Calculated properties

| Crystal | Case | Method | Hirshfeld charge on the Mg atom [e] | Least positive Hirshfeld charge on one cyclopentadienyl ligand [e] | Most positive Hirshfeld charge on one cyclopentadienyl ligand [e] | Hirshfeld charge on the ammine ligand [e] | Hirshfeld spin population on the Mg atom | Lowest Hirshfeld spin population on one cyclopentadienyl ligand |
|---|---|---|---|---|---|---|---|---|
| gaseous MgCp2(NH3)⁺ | doublet, cation of: amminebis(cyclopentadienyl)magnesium | ωB97X-D3(BJ) | 0.51 | -0.12 | 0.34 | 0.27 | 0.02 | 0.10 |